{"formula": "Ni3N", "sg": "P6322", "xc": "PET-OMat-S (machine-learned potential)", "frequency of the lowest Γ-point optical mode (negative values denote imaginary frequencies) [1/cm]": 148.7}
{"formula": "CdHg5S4Te2", "sg": "P3m1", "case": "+2% strain applied along the [11-20] axis", "xc": "PBEsol", "frequency of the lowest Γ-point optical mode (negative values denote imaginary frequencies) [1/cm]": 14.62}
{"formula": "YCu3Zn2", "sg": "Cmmm", "xc": "PBEsol", "frequency of the lowest Γ-point optical mode (negative values denote imaginary frequencies) [1/cm]": 89.98, "λ": 0.405, "electronic mean free path at T = 300 K [nm]": 7.174}
{"formula": "Nb2CuSn", "sg": "P4/mmm", "xc": "SevenNet-l3i5 (machine-learned potential)", "frequency of the lowest Γ-point optical mode (negative values denote imaginary frequencies) [1/cm]": 124.3}